- CuAuI2 [Cmme]: r2SCAN+D3 density ρ 7.33 g/cm^3, decomposition energy ΔE_d (compound minus competing phases) 12 meV/atom
- Mn2F5 [C2/m, #12]: PBEsol+U high-frequency relative permittivity 3.85, frequency of the lowest-lying optic mode at the zone centre 42 cm⁻¹, max. Gamma-point phonon frequency (incl. LO/TO splitting) 631 cm⁻¹
- CoCuF6 [P321, #150]: r2SCAN meta-GGA net spin moment 0.0 μ_B/atom
- Mo3Fe2N6 [P-31m, #162]: r2SCAN meta-GGA (remark: the magnetic order is undecided) net spin moment 0.4 μ_B/atom